When the (111) surface plane of orthorhombic KBiF₄ (space group Pnma, No. 62) is calculated with DFT (r2SCAN), the surface energy σ is 0.39 J/m2.
We ran DFT (r2SCAN) on the (10-17) surface of calcite-type ScBO3 (space group R-3c) and found that its surface energy σ is 1.21 J/m2.
When the (201) surface plane of pyrite-type CdSe₂ (space group Pa-3, No. 205) is calculated with DFT (r2SCAN), the surface energy σ is 0.41 J/m2.
We ran DFT (r2SCAN) on the (112) surface plane of tetragonal CaPt₂Si₂ (space group I4/mmm, No. 139) and found that its surface energy σ is 1.17 J/m2.
When the (11-20) surface plane of trigonal Sr₂CaOs₉Pt₃Sb₃₆ (space group P-3, No. 147) is calculated with DFT (r2SCAN) (remark: may be polar), the surface energy σ is 1.12 J/m2.
We ran r2SCAN+rVV10 on the (021) surface plane of monoclinic Bi₂PTe₃I₂Br (space group Cm, No. 8) and found that its surface energy σ is 0.40 J/m2.
We ran DFT (r2SCAN) on the (11-2) surface of CsSbO3 (space group C2/m) and found that its surface energy σ is 0.43 J/m2.
When the (211) surface plane of tetragonal Cd₂PCl (space group I-42d, No. 122) is calculated with r2SCAN+rVV10, the surface energy σ is 0.52 J/m2.
When the (10-13) surface plane of hexagonal ScBeB (space group P6₃/mmc, No. 194) is calculated with DFT (r2SCAN) (remark: perhaps lowered by a distortion), the surface energy σ is 2.00 J/m2.
When the (10-10) surface of Cu7S3Cl4 (space group R3) is calculated with DFT (r2SCAN), the surface energy σ is 0.30 J/m2.
When the (101) surface plane of orthorhombic BaThTe₃ (space group Pnma, No. 62) is calculated with DFT (r2SCAN), the surface energy σ is 0.24 J/m2.
When the (113) surface of CSe2 (space group Cmce) is calculated with r2SCAN+rVV10, the surface energy σ is 0.13 J/m2.